Q: What does HSE06 hybrid DFT give for NbWS3Se (P3m1) (remark: doubtful: it includes the strain energy of another functional's geometry)?
A: The E_form is -0.94 eV/atom.

Q: What does PET-MAD-S 1.6 (machine-learned potential) give for ScAgHfSe4 (Imma)?
A: The E_form is -1.39 eV/atom.

Task: estimate the r²SCAN+SOC result for ordered Mg0.5Zn0.5Ag (Fm-3m) (remark: doubtful: it includes the strain energy of another functional's geometry).
Answer: E_form -0.13 eV/atom

Q: What does HSE06 hybrid DFT give for HfNb5B4 (P4/m)?
A: The E_form is -0.71 eV/atom.

Task: estimate the HSE06 hybrid DFT result for CsRbOsO4 (I-4).
Answer: E_form -1.32 eV/atom

Q: What does DFT (PBEsol) give for Na2BeGeSe4 (I-4)?
A: The E_form is -0.74 eV/atom.

Q: What does DFT-LDA give for Zr2TiIr2RhIn3 (Amm2) (remark: doubtful: it includes the strain energy of another functional's geometry)?
A: The E_form is -0.62 eV/atom.

Q: What does DFT-LDA give for Ba2AgCu (P2_1/m) (remark: doubtful: it includes the strain energy of another functional's geometry)?
A: The E_form is -0.03 eV/atom.

Q: What does PET-OMat-S (machine-learned potential) give for Co8NiPt2 (Cm)?
A: The E_form is -0.03 eV/atom.

Q: What does HSE06 hybrid DFT give for BaSr (I41/amd) (remark: doubtful: it includes the strain energy of another functional's geometry)?
A: The E_form is 0.01 eV/atom.

Task: estimate the DFT (PBEsol) result for ordered Sb3Te0.5Se1.5 (Pm).
Answer: E_form -0.11 eV/atom

Q: What does DFT-LDA give for a free-standing 2D crystal of zirconium diselenide (R-3m) (1 ML) (remark: doubtful: it includes the strain energy of another functional's geometry)?
A: The E_form is -1.29 eV/atom.